r2SCAN with HSE06 band edges predicts that a Ni dopant on a Zn site in Dy2ZnS4 in No. 62 has a zero-phonon line for hole capture in charge state -1 of 2.05 eV, a reorganization energy for hole capture by the q = -1 defect of 0.53 eV, a mean phonon energy of the q → q + 1 hole-capture transition with q = -1 of 25 meV, a lower limit of the Huang-Rhys parameter for hole capture at q = -1 of 21.7, a crossing-point barrier for nonradiative multiphonon hole capture by the center in charge state -1 of 1.08 eV and a peak photon energy emitted if hole capture by the -1 charge state is radiative of 1.52 eV.